With ωB97X-D3(BJ), we obtain for gaseous ScBr3 (name: scandium tribromide) a mode 1 harmonic frequency (6 modes sorted low to high) of 59 cm^-1, a mode 2 harmonic frequency (6 modes sorted low to high) of 60 cm^-1, a mode 3 harmonic frequency (6 modes sorted low to high) of 62 cm^-1, a mode 4 harmonic frequency (6 modes sorted low to high) of 224 cm^-1, a mode 5 harmonic frequency (6 modes sorted low to high) of 404 cm^-1 and a mode 6 harmonic frequency (6 modes sorted low to high) of 404 cm^-1.
Calculations on an In–C defect pair (In_Si–C_Si) in Si (charge -1, C3v symmetry, local vibrational mode: the highest of 2, 2-fold degenerate) with PBEsol at r²SCAN's lattice yield a vibrational wavenumber in the harmonic approximation using a cell with 64 sites and a single k point of 664 cm^-1.
With ωB97X-D3(BJ), we obtain for gaseous ClCN⁺ (doublet, cation of: cyanogen chloride) a mode 1 harmonic frequency (4 modes sorted low to high) of 360 cm^-1, a mode 2 harmonic frequency (4 modes sorted low to high) of 412 cm^-1, a mode 3 harmonic frequency (4 modes sorted low to high) of 858 cm^-1 and a mode 4 harmonic frequency (4 modes sorted low to high) of 2052 cm^-1.
With RPBE at r²SCAN's lattice, we obtain for a C–C defect pair (C_Si–C_N) in β-Si3N4 (space group P63/m) (charge +2, C1 but nearly Cs symmetry, local vibrational mode: the 3rd highest of 3, shared by the defect's C and C, in a phonon gap) (remark: its lab check passed, but had no case like this; may lie within the host's longitudinal optical band) a wave number within the harmonic approximation of 736 cm^-1.
Calculations on the band of the rock of CH3 bonded to In (mixed with the motion of the slab's own bonds; 4 modes per cell) at the reacting site after the step O-H* + InMe3 → O-InMe2* + CH4 on α-cristobalite SiO2(101) with 4.9 single silanols per nm² (1.6 nm² cell) with GGA-PBEsol (remark: such values missed their lab check in r2SCAN+rVV10; the product may have lower forms; less sure, as it couples to atoms that were held) yield an intensity-weighted mean harmonic frequency of 693 cm^-1.
With RPBE at r²SCAN's lattice, we obtain for N on O's site next to interstitial H in monoclinic HfO2 (space group P21/c) (charge +2, at a 3-fold site of O, C1 symmetry, local vibrational mode: the 3rd highest of 3, mainly a stretch of O-N) (remark: its lab check passed, but had no case like this) a wave number within the harmonic approximation of 856 cm^-1.
With ωB97X-D3(BJ), we obtain for gaseous SbFBr⁺ (singlet, cation of: bromofluoroantimony) a mode 1 harmonic frequency (3 modes sorted low to high) of 174 cm^-1, a mode 2 harmonic frequency (3 modes sorted low to high) of 334 cm^-1 and a mode 3 harmonic frequency (3 modes sorted low to high) of 714 cm^-1.
Calculations on gaseous H2O (name: water) with ωB97X-D3(BJ) yield a mode 1 harmonic frequency (3 modes sorted low to high) of 1625 cm^-1, a mode 2 harmonic frequency (3 modes sorted low to high) of 3846 cm^-1 and a mode 3 harmonic frequency (3 modes sorted low to high) of 3951 cm^-1.
Calculations on the band of the rock of CH2 bonded to C and N (mixed with the rock of CH3 bonded to C; the lower in wavenumber of 2 such; 2 modes per cell) at the reacting site after the step O-H* + Hf(NEtMe)4 → O-Hf(NEtMe)3* + HNEtMe on fully passivated Ge(100)-2×1 with one OH on each dimer atom along one side of the row and one H on each along the other (1.3 nm² cell) with GGA-PBEsol (remark: the product may have lower forms) yield an intensity-weighted mean harmonic frequency of 765 cm^-1.
With HSE06 at r²SCAN's lattice, we obtain for a Zn–B defect pair (Zn_Ga–B_Ga) in GaN (charge -1, C1 symmetry, local vibrational mode: the highest of 8) a wave number within the harmonic approximation of 814 cm^-1.
Calculations on H in an interstitial position (H_i) in AlN (charge +1, C3v symmetry, local vibrational mode: the only one, mainly a stretch of N-H) with HSE06 at r²SCAN's lattice yield a wave number within the harmonic approximation of 3638 cm^-1.
With r²SCAN, we obtain for an O–N defect pair (O_i–N_i) in 4H-SiC (4H polytype, charge +1, Cs symmetry, local vibrational mode: the 3rd highest of 5 found about its light atoms, shared by the defect's N and O) a wave number within the harmonic approximation of 1019 cm^-1, a ν̃_harm (¹⁴N → ¹⁵N at the defect's N) of 1012 cm^-1 and a harmonic LVM frequency with the defect's ¹⁶O replaced by ¹⁸O of 1002 cm^-1.
With r²SCAN+rVV10, we obtain for a loss peak (mostly the umbrella of CH3 bonded to N) in the infrared difference spectrum (after less before, reacting groups only, field normal to the surface, 20 cm-1 line width) of the step NMe2* + H* → HNMe2 (earlier: HNMe2 dissociates at a bond to H) on Ru(0001) with no preadsorbed species (1.0 nm² cell) (remark: such values missed their lab check in r2SCAN+rVV10; the product may have lower forms) a wave number (harmonic) of 1449 cm^-1.
Calculations on gaseous NiHBr⁺ (doublet, rearranged, cation of: bromohydridonickel) with ωB97X-D3(BJ) yield a mode 1 harmonic frequency (3 modes sorted low to high) of 192 cm^-1, a mode 2 harmonic frequency (3 modes sorted low to high) of 510 cm^-1 and a mode 3 harmonic frequency (3 modes sorted low to high) of 2627 cm^-1.
Calculations on a H–Y defect pair (H_i–Y_Hf) in ordered Hf0.5Zr0.5O2 (space group Pc) (polar orthorhombic phase, Hf and Zr in alternate (001) planes, charge 0, C1 symmetry, local vibrational mode: the highest of 2, mainly a stretch of O-H) with r²SCAN yield a wave number within the harmonic approximation of 3587 cm^-1, an ω_harm (defect H → D) of 2608 cm^-1 and a harmonic LVM frequency with one ¹⁶O located 0.97 Å from the defect H replaced by ¹⁸O of 3576 cm^-1.
Calculations on gaseous RhBr2⁻ (triplet, anion of: rhodium dibromide) with ωB97X-D3(BJ) yield a mode 1 harmonic frequency (4 modes sorted low to high) of 55 cm^-1, a mode 2 harmonic frequency (4 modes sorted low to high) of 55 cm^-1, a mode 3 harmonic frequency (4 modes sorted low to high) of 174 cm^-1 and a mode 4 harmonic frequency (4 modes sorted low to high) of 265 cm^-1.
Calculations on C on Al's site next to F on O's site in alpha-Al2O3 (space group R-3c) (charge +2, C1 symmetry, local vibrational mode: the 2nd highest of 3) with HSE06 at r²SCAN's lattice (remark: its lab check passed, but had no case like this) yield a wave number within the harmonic approximation of 1430 cm^-1.
Calculations on gaseous GaHCl⁺ (singlet, cation of: chlorohydridogallium) with ωB97X-D3(BJ) yield a mode 1 harmonic frequency (4 modes sorted low to high) of 473 cm^-1, a mode 2 harmonic frequency (4 modes sorted low to high) of 474 cm^-1, a mode 3 harmonic frequency (4 modes sorted low to high) of 536 cm^-1 and a mode 4 harmonic frequency (4 modes sorted low to high) of 2197 cm^-1.
Calculations on a S–C defect pair (S_P–C_P) in InP (charge 0, Cs symmetry, local vibrational mode: the highest of 3, mainly a stretch of In-C) with PBEsol at r²SCAN's lattice yield a vibrational wavenumber in the harmonic approximation using a cell with 64 sites and a single k point of 537 cm^-1.
With RPBE at r²SCAN's lattice, we obtain for a C–C defect pair (C_O–C_O) in β-Ga2O3 (space group C2/m) (charge -1, at a 3-fold site of O, Ci but nearly C2h symmetry, local vibrational mode: the only one, mainly a stretch of C-C) (remark: its lab check passed, but had no case like this) a wave number within the harmonic approximation of 1120 cm^-1.
With HSE06 at r²SCAN's lattice, we obtain for N in an interstitial position (N_i) in ZnGaInO4 (space group P2/m) (Ga and Zn ordered in rows, charge +2, C1 symmetry, local vibrational mode: the 2nd highest of 3 found about its light atoms, an asymmetric O-N-O stretch) (remark: its lab check passed, but had no case like this; further local modes may be missing) a wave number within the harmonic approximation of 1078 cm^-1.
Calculations on the band of the bend of SiH bonded to Ge and two Si (2 modes per cell) at the reacting site after the step SiH4(g) → SiH3* + H* (at the two atoms of one dimer (bare Si and bare Si)) on clean Si0.75Ge0.25(001)-2×1 (2.4 nm² cell) with r²SCAN+rVV10 (remark: the product may have lower forms) yield an intensity-weighted mean harmonic frequency of 616 cm^-1 and a vibrational wavenumber in the harmonic approximation with hydrogen exchanged for deuterium of 468 cm^-1.
With ωB97X-D3(BJ), we obtain for gaseous MnOCl⁺ (sextet, rearranged, cation of: chlorooxomanganese) (remark: a ground state's spin is unsure) a mode 1 harmonic frequency (3 modes sorted low to high) of 208 cm^-1, a mode 2 harmonic frequency (3 modes sorted low to high) of 636 cm^-1 and a mode 3 harmonic frequency (3 modes sorted low to high) of 730 cm^-1.
Calculations on gaseous SbCl2I⁻ (doublet, anion of: dichloroiodoantimony) with ωB97X-D3(BJ) yield a mode 1 harmonic frequency (6 modes sorted low to high) of 27 cm^-1, a mode 2 harmonic frequency (6 modes sorted low to high) of 64 cm^-1, a mode 3 harmonic frequency (6 modes sorted low to high) of 115 cm^-1, a mode 4 harmonic frequency (6 modes sorted low to high) of 139 cm^-1, a mode 5 harmonic frequency (6 modes sorted low to high) of 236 cm^-1 and a mode 6 harmonic frequency (6 modes sorted low to high) of 353 cm^-1.